DD-RSH-CAM predicts that In3Al2PSb4 (space group Cm) (+4.5% shear deformation between [010] and [001]) has a calculated band gap of 0.73 eV.
DFT (r2SCAN) predicts that LiFeO3 (space group R-3) (remark: doubtful) has a conduction-band effective mass of 6.06 m0.
DFT (PBEsol) predicts that TlAsH4 (space group C2) has an E_form of 0.27 eV/atom.
PBEsol+SOC gives the potassium lithium manganese oxide KLiMnO2 (space group C2/m) (alternating spin-up and spin-down (010) planes) a magnetization M of 0.00 Bohr magnetons per atom.